Calculations on Zr4Al [I4/m] with r2SCAN+SOC (remark: doubtful: it includes the strain energy of another functional's geometry) yield an E_f of -0.19 eV/atom.

Calculations on V5Al2 [C2/m] with DFT-PBEsol yield an E_f of -0.13 eV/atom.

With DFT-PBEsol, we obtain for K4InCl5 [I4/m] an E_f of -1.74 eV/atom.

Calculations on HfZr5Cu10 [I4/mmm] with MACE-MPA-0 (machine-learned potential) yield an E_f of -0.12 eV/atom.

Calculations on Sr3SnGe2F18 [R32] with GAM yield an E_f of -3.12 eV/atom.

With mBEEF, we obtain for MgAuZn2 [I4/mmm] (remark: doubtful: it includes the strain energy of another functional's geometry) an E_f of -0.34 eV/atom.

Calculations on Y6Ga2Se9S3 [P1] with DFT-HSE06 yield an E_f of -1.83 eV/atom.

Calculations on LaPdZn2Si [Imm2] with DFT-PBEsol yield an E_f of -0.63 eV/atom.

With MACE-MPA-0 (machine-learned potential), we obtain for VCo3Ni4 [I4/mmm] an E_f of -0.09 eV/atom.

Calculations on YSc8 [I4/mmm] with MS1 (remark: doubtful: it includes the strain energy of another functional's geometry) yield an E_f of 0.07 eV/atom.

With DFT-HSE06, we obtain for Hf4ZrC5 [I4/mmm] (remark: doubtful: it includes the strain energy of another functional's geometry) an E_f of -1.05 eV/atom.

With DFT (LDA), we obtain for Pb2FeNbO6 [Fm-3m] (remark: doubtful: it includes the strain energy of another functional's geometry) an E_f of -2.05 eV/atom.

Calculations on Ti2VNb2Cr2 [C2/m] with DFT-r2SCAN yield an E_f of 0.18 eV/atom.

With MACE-MPA-0 (machine-learned potential), we obtain for TaW2Sn [Ama2] an E_f of 0.16 eV/atom.

Calculations on Y3NiTe [P21/m] with DFT-r2SCAN yield an E_f of -0.80 eV/atom.

With MACE-MPA-0 (machine-learned potential), we obtain for Hf2MoSi2 [P4/mbm] an E_f of -0.76 eV/atom.

With optB88-vdW, we obtain for In8Si3GeO4 [C2] (remark: doubtful: it includes the strain energy of another functional's geometry) an E_f of -0.47 eV/atom.

Calculations on Ti2NbPt3 [Imma] with DFT-r2SCAN yield an E_f of -0.89 eV/atom.

Calculations on La2OS2 [Cmc21] with SevenNet-l3i5 (machine-learned potential) yield an E_f of -2.68 eV/atom.

With PET-OMat-S (machine-learned potential), we obtain for Nb4WSi3 [I4/mcm] an E_f of -0.59 eV/atom.

With DFT-PBEsol, we obtain for Y3ScBiTe3 [Amm2] an E_f of -1.23 eV/atom.

With DFT-PBEsol, we obtain for BaSrAu4Al2Sn2 [Imma] an E_f of -0.64 eV/atom.

With TM, we obtain for WTiC2 [P31m] (remark: doubtful: it includes the strain energy of another functional's geometry) an E_f of 0.00 eV/atom.

Calculations on Cd2Zn3Hg3S2Te6 [C2] with WC (remark: doubtful: it includes the strain energy of another functional's geometry) yield an E_f of -0.34 eV/atom.

Calculations on Y4SiSeS2 [P2/m] with DFT-PBEsol yield an E_f of -1.79 eV/atom.

With DFT-PBEsol, we obtain for MgCdHg2S4 [I-42m] an E_f of -0.59 eV/atom.

With r2SCAN+rVV10, we obtain for CaGa2P2O7 [R32] (remark: doubtful: it includes the strain energy of another functional's geometry) an E_f of -2.24 eV/atom.

With DFT (LDA), we obtain for Ta4SiSe8 [F-43m] (remark: doubtful: it includes the strain energy of another functional's geometry) an E_f of -0.64 eV/atom.

With DFT-r2SCAN, we obtain for Sr2Pd3ZnAl2Ga2 [I212121] an E_f of -0.65 eV/atom.

With DFT-r2SCAN, we obtain for Pu2Rh2In [P4/mbm] an E_f of -0.69 eV/atom.

With r2SCAN+rVV10, we obtain for HfZrMoO6 [Cm] (remark: doubtful: it includes the strain energy of another functional's geometry) an E_f of -3.23 eV/atom.

Calculations on Sr4CaO5 [I4/m] with WC (remark: doubtful: it includes the strain energy of another functional's geometry) yield an E_f of -3.00 eV/atom.